{"formula": "bare zinc-blende ZnS(110)", "case": "C atom (bonded to 3 H and O) of intact adsorbed MeOH, coverage 0.82 per nm²", "xc": "PBEsol ΔSCF on r²SCAN+rVV10 geometries", "remark": "not checked against measurements", "C 1s core-level shift (CLS) with respect to carbon bonded to 3 H and one O in the free methanol molecule [eV]": -0.53}
{"formula": "bilayer of GaSe-type GaInS2 (S-In-Ga-S from the bottom) on ZrS2 in AbC AbbA stacking", "case": "site letters run upward, cations lowercase and anions uppercase, layers constrained to equal in-plane lattice constants", "xc": "optB86b-vdW", "remark": "not checked against measurements", "computed Eg [eV]": 1.13}
{"formula": "pristine Ir(111)", "case": "O atom (in C5O5W; bonded to C; O-C 1.17 Å; one of 2 alike) of the adsorbed product of the step W(CO)6 → W(CO)5* + CO*, adsorption density 0.98 nm⁻²", "xc": "r²SCAN on r²SCAN+rVV10 geometries", "remark": "the product may have lower forms", "Q_Bader of O (ground state) [e]": -1.13, "final-state partial charge on O from Bader analysis, including the charge of the core hole [e]": -0.73, "increase in the adsorbate's Bader electron population with the core hole (an overestimate of the charge transfer)": 0.85}
{"formula": "rutile TiO2", "sg": "P42/mnm", "case": "Au on Ti's site, net spin 1 μB at charge 0 and 0 μB at charge -1, in a metastable form at charge 0 and -1", "xc": "DD-r²SCAN", "remark": "one charge is never the lowest (negative U); depends on the cell's size; the host also self-traps holes; a lower state was found; such barriers missed their lab check, and real ones can be far lower", "classical hole trapping barrier from configuration-coordinate potential energy curves, defect charge -1 before capture [eV]": 0.08, "Marcus-theory energy barrier to hole capture, initial charge -1 [eV]": 0.06}
{"formula": "N2H4* → NH2NH* + H* on EtCp-precovered Mo(110) (2.3 EtCp/nm²)", "case": "1.75 nm² surface supercell", "xc": "optB88-vdW//rev-vdW-DF2", "remark": "not checked against measurements", "reaction energy E_rxn, non-interacting separate adsorbates [eV]": -1.27}
{"formula": "a parallel bilayer of CdI2-type ZnBr2 on GaSe midway between AbbA BcA and AbbA CaB stacking", "case": "sites lettered from the bottom, anions in capitals, strained to a common lattice", "xc": "HSE06-D3(BJ) on r²SCAN+rVV10 geometries", "remark": "not checked against measurements; sensitive to the layer spacing, which this method didn't relax", "relative energy (AbbA BcA stacking taken as zero) [meV per unit cell]": 16.17}
{"formula": "amorphous oxide with a metal composition of In:Ga:Zn = 10:1:1", "case": "O atom (bonded to 2 In and 1 Zn; 3.46 Å from the defect) at an O vacancy holding two H (charge 0; as two H on metals; the missing O was bonded to 2 In and 1 Ga; nearest metals In at 1.8 Å, In at 2.1 Å, Ga at 2.9 Å, In at 3.2 Å and In at 3.5 Å)", "xc": "r2SCAN", "remark": "not checked against measurements; a learned potential made the glass; with the core hole its sign may differ", "O 1s XPS binding energy shift (initial-state approximation) referenced to the mean of all O sites in the defect-free film [eV]": -0.64, "initial-state O 1s core-level binding energy shift relative to the same atom in the defect-free structure [eV]": 0.02}
{"formula": "the reactant complex of the gas-phase ligand exchange Sc(Me-amd)Cp2 + BH3 → ScHCp2 + BH2N(C(CH3)(NCH3))(CH3)", "case": "singlet; Me-amd: N,N'-dimethylacetamidinate", "xc": "PBE0-D3(BJ)//ωB97X-D3(BJ)", "remark": "not checked against measurements", "ΔH(298 K) relative to separated reactants [kJ/mol]": -105.8}
{"formula": "CF2 adsorbed on Ge(111), with one H on each top Ge atom", "case": "coverage 0.80 per nm², reacted: CHF2 (with H from the surface, on Ge)", "xc": "HSE06-D3//r²SCAN+rVV10", "remark": "not checked against measurements; other products may be lower", "energy change on reactive adsorption of the gas-phase molecule (negative if exothermic) [eV]": -2.71}
{"formula": "extra Sb atom in phosphosilicate glass with one P to eight Si", "case": "-1 charge state, Fermi level at the middle of the gap, averaged over supercells using the most stable site in each", "xc": "DD-PBE0 on r²SCAN geometries", "remark": "not checked against measurements; the glass is a bond-switching model", "solution energy relative to an isolated Sb atom [eV]": 2.50}
{"formula": "pristine Co(0001)", "case": "I atom (bonded to 3 Co of the surface) of reacted HI (split into I (on Co) and H (on Co)), adsorption density 1.19 nm⁻²", "xc": "RPBE ΔSCF on r²SCAN+rVV10 geometries", "remark": "its lab check passed, but had no case like this; other products may be lower", "EB(I 3d5/2) (EF = 0, calibrated to one experimental line) [eV]": 619.66}
{"formula": "N on O's site with added H near the interface of amorphous Al2O3 on β-Ga2O3(-201)", "case": "3.3 Å into the β-Ga2O3 from interface 1", "xc": "HSE06", "remark": "one site in one model; the passivant doesn't stay bonded at the defect; this method missed its lab check", "isotropic 14N hyperfine splitting constant of the atom bearing the most spin density, in the +5 charge state [MHz]": 13.8}
{"formula": "gas-phase ligand exchange BBr3 + Al(N(CH3)2)3 → BBr2N(CH3)2 + Al(N(CH3)2)2Br", "xc": "PW6B95-D3(BJ)//ωB97X-D3(BJ)", "remark": "not checked against measurements", "ΔHTS (298 K, singlet, step 2 of 2, vs. separated reactants) [kJ/mol]": -183.2}
{"formula": "amorphous In-Ga oxide (In:Ga = 1:2)", "case": "O atom (neighbours Ga at 1.82 Å (which has 4 O), In at 2.17 Å (5 O), Ga at 2.17 Å (5 O), In at 2.29 Å (6 O)), defect-free, quenched sample 6, 1 eV broadening, energy scale calibrated to ZnO's measured peak", "xc": "LAK with a full core hole on r²SCAN geometries", "remark": "not checked against measurements; a learned potential made the glass", "O K-edge XAS peak cross-section (1st of 2 peaks) [Mb]": 1.11, "oxygen K-edge photoabsorption cross section at peak 2 of 2 [Mb]": 0.89}
{"formula": "interstitial H near the interface of SiO2 on Si0.5Ge0.5(001) strained to Si", "case": "8.6 Å into the Si0.5Ge0.5 from interface 1, bonded to 1 Ge + 1 Si at charge +1, bonded to 1 Si at charge -1", "xc": "TASK", "remark": "one site in one model; includes a wider rearrangement of the stack; the same calculation in HSE06 missed its lab check", "thermodynamic charge-state transition energy (+1/-1) from the valence band top of Si0.5Ge0.5 [eV]": 0.14}
{"formula": "aqueous HO2⁻ etch step that breaks the Si-O bond of the SiO2 model cluster Si(OSiH3)3-OSiH3 but not the etchant's O-O bond", "case": "with 3 extra explicit water molecules and 1 M etchant, via an associative route", "xc": "r²SCAN-D4/SMD//B3LYP-D4", "remark": "this method missed its lab check", "activation free energy at 25 °C (largest rise from the reactants or any earlier minimum) [kJ/mol]": 52.2, "decadic logarithm of the Eyring–Polanyi rate per bond in s⁻¹ at 25 °C with etchant at 1 mol dm⁻³": 3.7}
{"formula": "bixbyite In2O3", "sg": "Ia-3, no. 206", "case": "Au incorporated on the In sublattice (AuIn), charge +1, spin 1/2, on the In site with 6 O at a mean 2.18 Å, about Ci symmetry, nucleus: Au with 6 O at 2.03 to 2.27 Å, part of the defect and with the most spin", "xc": "HSE06", "remark": "this charge is never the stable one", "spin-up minus spin-down electron count in the atom's Voronoi cell [electrons]": 0.379, "s-orbital spin population in the atom's PAW sphere [electrons]": 0.001, "net p-electron spin within the atom's projector augmented-wave sphere [electrons]": -0.012, "d-orbital spin population in the atom's PAW sphere [electrons]": 0.381}
{"formula": "amorphous SiO2 with 2.1 OSiMe3 and 2.1 OH per nm²", "case": "etch step (*O)3Si(OSi(CH3)3) + H2O(g) → (*O)3Si(OH) + Si(CH3)3(OH)(g) (H2O replacing OSi(CH3)3), at the Si that starts bonded to O at 1.59, O at 1.61, O at 1.65 and O at 1.65 Å, whose 1.59 Å bond breaks, 1.45 nm² cell", "xc": "rev-vdW-DF2//r²SCAN+rVV10", "remark": "not checked against measurements; one patch of a glass that a learned potential made; one site of one small amorphous model", "E_ads = E(surface + reactant) − E(surface) − E(reactant) [eV]": -0.34, "reaction energy from separated reactants to separated products [eV]": 0.25, "energy change on forming the adsorbed products from the separated reactants [eV]": -0.22, "desorption energy of the gas-phase product [eV]": 0.47}
{"formula": "magnesium oxide (MgO)", "case": "Na interstitial defect (Na(i)), in the q = +1 charge state", "xc": "PBEsol (partly with r²SCAN force constants) + T-matrix", "remark": "not checked against measurements; the defect's scattering is probably a little low; a charged defect's resonance can depend on the cell's size", "lowest phonon resonance frequency (sharp or broad resonance) in the scattering phase shifts [THz]": 1.8}
{"formula": "Cu", "sg": "Fm-3m", "case": "randomly placed Re atoms on Cu sites, 2.9 per 100 lattice sites", "xc": "PBEsol", "density ρ [g/cm^3]": 9.76, "relative volume difference from the pristine crystal with the same number of sites (uncertain by 0.5 percentage points or more) [%]": 1.3}
{"formula": "bare (110) surface of RuAl", "case": "ordered monolayer of the amine C4H11N (R-NH2 → RNH2*, R = butyl), 1-molecule cell, 3.99 molecules/nm²", "xc": "rev-vdW-DF2", "remark": "not checked against measurements; r2SCAN+rVV10's magnetism here may be an artefact", "monolayer formation energy per molecule from the uncoated substrate and the vapor (negative values favorable) [eV]": -1.29, "reaction energy per unit area relative to the uncoated surface and gas-phase molecules (negative = favorable) [eV/nm²]": -5.1, "work function Φ of the uncoated substrate [eV]": 4.95}
{"formula": "T-phase (P42/nmc) Hf0.5Zr0.5O2 (100) film with 8 layers of metal ions and vacuum on both sides", "case": "indices defined for lattice constants 3.6, 3.6, 5.2 Å, hafnium and zirconium occupying alternate planes, double-sided adsorption with 1 HF per side in a 37 Å² cell", "xc": "r²SCAN+rVV10", "remark": "not checked against measurements; it may have no barrier to the lower form; sensitive to the arrangement of H; only metastable", "absolute electrostatic potential energy difference between the vacuum regions on either side of the slab [eV]": 0.00}
{"formula": "aluminum nitride (AlN)", "case": "S incorporated on the N sublattice paired with Zr incorporated on the Al sublattice (SN–ZrAl), charge -1, spin 1/2, about C1 symmetry, nucleus: Al with 4 N at 1.83 to 1.91 Å, 3.12 Å from the atom with the most spin", "xc": "HSE06", "remark": "the ground state is unsure; the isotropic part lacks core polarization", "isotropic ²⁷Al HFCC [MHz]": 9.34, "²⁷Al dipolar hyperfine coupling b (A∥ = a_iso + 2b) [MHz]": 1.01}
{"formula": "BN", "sg": "F-43m", "case": "C on B's site next to a vacancy of N, charge +1, C3v symmetry", "xc": "RPBE at r²SCAN's lattice", "interatomic distance d_C–N from the defect C, averaged over 3 adjacent N atoms [Å]": 1.480}